DFT results

formula & symmetry & case & functional & remark & result \\
\hline
Zr$_{5}$Pb$_{3}$P (zirconium lead phosphide) & #193 & - & DFT-HSE06 & - & electronic DOS in a window of about ±0.4 eV centered on the Fermi energy 0.425 states/eV per atom \\
intermetallic ErCoIn$_{5}$ & #123 & copper substituting for cobalt (CuCo), 1 out of 4 & DFT-PBEsol & doubtful & lattice parameter a 4.531 Å; unit-cell edge length c 7.376 Å; average distance from the impurity site to the 8 nearest atoms 2.735 Å; relative variation of the volume per atom 1.177 % \\
intermetallic MnPt$_{4}$Ni$_{5}$ (101) surface & #83 & 9.2 Å slab & DFT-HSE06 & - & computed E$_{gap}$ 0.0 eV \\
LaCoC & P21/c & - & DFT-PBEsol & - & computed E$_{gap}$ 0.0 eV \\
V2NbMoTe8 & Pmm2 & neutral V interstitial, 24-atom cell & r²SCAN+rVV10 & doubtful & maximum change in position of a host atom 0.341 Å \\
C15 TaV$_{2}$ & - & titanium substituting for vanadium (Ti$_{\mathrm{V}}$), 1 out of 16 & DFT-r2SCAN & - & lattice parameter a 7.123 Å; average distance from the impurity site to the 6 nearest atoms 2.579 Å; relative variation of the volume per atom 0.876 % \\
CdGa$_{4}$Bi$_{4}$S (cadmium gallium bismuth sulfide) & #160 & (010) surface, 6.6 Å slab & DFT-PBEsol & - & electron affinity (EA) 4.2 eV \\
intermetallic Nb$_{3}$WMo$_{8}$ (001) surface & #71 & 14.2 Å slab & DFT-PBEsol & - & surface energy σ 3.7 J/m² \\